First-principles data

Q: What does DFT (PBEsol) give for rhombohedral HfPbS₃ (R3̄c, rhombohedral)?
A: The energy relative to the Pm-3m structure is -164.6 meV/atom.

Q: What does DFT (PBEsol) give for cubic perovskite cesium magnesium fluoride (I4/mcm symmetry prior to optimization)?
A: The energy relative to the Pm-3m structure is 0.00 meV/atom.

Q: What does PBEsol+SOC give for Ni3Fe (Pmmm) (remark: doubtful: it includes the strain energy of another functional's geometry)?
A: The energy relative to the Pm-3m structure is 34.68 meV/atom.

Task: estimate the RPA@r2SCAN result for orthorhombic niobium trialuminide (NbAl₃) (Pmm2, orthorhombic).
Answer: energy relative to the Pm-3m structure 19.96 meV/atom

Task: estimate the MS2 result for orthorhombic KTO (KTaO₃) (Cmmm, orthorhombic) (remark: doubtful: it includes the strain energy of another functional's geometry).
Answer: energy relative to the Pm-3m structure 34.87 meV/atom

Task: estimate the r2SCAN+D3(BJ) result for orthorhombic Ag₃Cd (Cmcm, orthorhombic) (remark: doubtful: it includes the strain energy of another functional's geometry).
Answer: energy relative to the Pm-3m structure 14.00 meV/atom

Task: estimate the DFT-LDA result for SrHfO3 (P4mm) (remark: doubtful: it includes the strain energy of another functional's geometry).
Answer: energy relative to the Pm-3m structure -0.65 meV/atom

Task: estimate the DFT-LDA result for Fe3As (P63/mmc) (remark: doubtful: it includes the strain energy of another functional's geometry).
Answer: energy relative to the Pm-3m structure -43.09 meV/atom

Q: What does RPA@r2SCAN give for orthorhombic lithium nitride (Li₃N) (Cmcm, orthorhombic)?
A: The energy relative to the Pm-3m structure is -2.61 meV/atom.

Task: estimate the vdW-DF result for tetragonal lanthanum antimonide (LaSb) (P4/mmm, tetragonal) (remark: doubtful: it includes the strain energy of another functional's geometry).
Answer: energy relative to the Pm-3m structure -10.48 meV/atom

Q: What does DFT-LDA give for Si (Cmcm)?
A: The energy relative to the Pm-3m structure is -4.77 meV/atom.

Q: What does DFT (PBEsol) give for orthorhombic cesium lead tribromide?
A: The energy relative to the Pm-3m structure is -21.00 meV/atom.